Calculated properties

Calculations on the Hf2ZrN (100) surface in No. 15 with r2SCAN meta-GGA yield a work function Φ of 3.66 eV.
Calculations on BaY2CoO5 in No. 62 with r2SCAN+U yield a magnetic moment per atom of 0.00 Bohr magnetons per atom.
With the study of adsorption in HSE06 (starting from r2SCAN's structures), we obtain for the SrPd2Zn2 (103) surface in No. 139 a ΔE_H* (HSE06) of -0.496 eV, a CO adsorption energy (HSE06) of -1.04 eV and a difference in adsorption energy (H minus CO) at the HSE06 level of 0.55 eV.
Calculations on Zr3Cd3N in No. 227 with r2SCAN+rVV10 yield a shear modulus G of 66 GPa and a modulus of elasticity in tension of 169 GPa.
With r2SCAN meta-GGA, we obtain for Bi12FeTa3O28 in No. 1 a theoretical bandgap of 0.79 eV.
With r2SCAN, from the Fermi surface, we obtain for TaRhAl in No. 62 a ⟨ωp⟩ of 2.94 eV.
With r2SCAN+rVV10, we obtain for the tetragonal WSi2 (110) surface a work function Φ of 4.29 eV. In experiments on WSi2 (I4/mmm), the work function is 4.7 eV (300 K).
With r2SCAN meta-GGA, we obtain for Dy3MoO7 in No. 20 (remark: 4f levels left out) a theoretical bandgap of 0.00 eV.
Calculations on Nb3Ge2 in No. 127 with r2SCAN meta-GGA yield a cell volume per atom of 16.7 A^3/atom.
Calculations on the Cd2TeCl3 (10-2) surface in No. 14 with r2SCAN+rVV10 yield a CBM depth below vacuum (semi-local functional) of 4.17 eV and an E_vac − E_VBM (semilocal DFT) of 6.71 eV.
Calculations on Ba6Fe8S15 in I4/m with r2SCAN+rVV10 yield a ρ of 4.39 g/cm3, a decomposition energy (negative if stable) of 7 meV/atom and a cohesive energy of 4.81 eV atom⁻¹.
Calculations on the (021) surface plane of Cu2VO3(AsO4) in No. 8 with r2SCAN+U (remark: may be polar) yield a surface energy of 0.60 J/m^2.